Simulation summary

amorphous InGaZnO4, In atom (bonded to 5 O; to 6 O without the defect; 3.50 Å from the defect) at an O vacancy holding one H (charge -1; as H on metal; the missing O was bonded to 1 In, 2 Ga and 1 Zn; nearest metals Ga at 2.0 Å, Zn at 2.0 Å, Ga at 2.2 Å, In at 2.4 Å and Zn at 3.3 Å) by r2SCAN (remark: such values missed their lab check, which had only other elements; a learned potential made the glass; it may ionize in a larger cell; metals trap two of the electrons, and in HSE06 such forms are almost never as stable as charge +1) => quadrupole coupling C_Q of ¹¹⁵In -220 MHz, field-gradient asymmetry η 0.79
aqueous [Cu(N2H4)(H2O)5]²⁺, octahedral, doublet, ligand bound by 1 amine N; ligand, in any protonation state: hydrazine by ωB97M-V/SMD//B3LYP-D4 with no outer waters => Wiberg bond order from Cu to the ligand's amine N 0.28, lowest Wiberg bond order from Cu to water 0.07, highest Wiberg bond order from Cu to water 0.17
bare Ru(0001) surface, full inhibitor layer of phenol (bound by phenol → C6H5O* + ½ H2), 1.57 nm² supercell, coverage of 2.5 molecules/nm² by RPBE//r²SCAN+rVV10 (remark: r2SCAN+rVV10 missed its lab check on layers' densities and losses) => mean reaction energy per molecule -0.34 eV, reaction energy of putting back the most weakly held molecule 0.41 eV
dissociation of adsorbed SiH2F2 into SiH2F* and F* on Si-terminated NiSi2(111) by harmonic transition-state theory on r²SCAN+rVV10//rev-vdW-DF2 (remark: the same calculation in rev-vdW-DF2 missed its lab check on barriers) => log10 of the forward rate constant in s⁻¹ (200 °C) 1.6, log10 of the forward rate constant in s⁻¹ (300 °C) 3.3, log10 of the forward rate constant in s⁻¹ (400 °C) 4.5, log10 of the backward rate constant in s⁻¹ (300 °C, per site at unit coverages) -2.4, log10 of the reaction probability per collision from the gas (300 °C) -10.0
W in Im-3m, free-standing 1.75 nm thick (100) film, 11 atomic layers by PBEsol on rescaled r²SCAN geometries (remark: this method missed its lab check on elements' work functions) => work function 4.19 eV
β-Si3N4 in P63/m, point defect S(N), on N bonded to 3 Si at 1.73 Å on average, magnetization 1 μB per cell at charge 0 and 0 μB per cell at charge -1 by r2SCAN (remark: one charge is never the lowest (negative U); from an extrapolated curve; such barriers missed their lab check, and real ones can be far lower) => classical capture barrier from the configuration-coordinate curves (hole capture at charge -1) 1.05 eV
an N dangling bond (backed by three Ga) near the interface of Al2SiO5 on GaN(0001), 1.1 Å into the GaN from interface 2, the N face, (000-1), of GaN against Al2SiO5, total charge 0, reaction: among the atoms of N• + H2, a step that breaks N-H and forms N-H by LC-ωPBE (remark: one path at one site in one model; a more direct path may be much lower; the dangling bond's spin starts on another atom; not checked against measurements) => energy of the transition state relative to the neutral dangling bond alone and H2 in the gas 0.93 eV
pristine Co(0001), surface Co atom (bonded to 9 Co, and to S of the adsorbate; 0.1 Å above the adsorbate-free surface's top heavy atom; one of 2 alike) beside intact adsorbed EtSH, adsorbate coverage of 1.19 per nm² by r²SCAN on r²SCAN+rVV10 geometries (remark: at best metastable, as a reacted form is lower) => Bader charge of Co (ground state) 0.03 e, Bader charge of Co (with the core hole, counting its charge) -0.05 e, local spin moment of Co (ground state) 1.63 μB, local spin moment of Co (with the core hole) 0.42 μB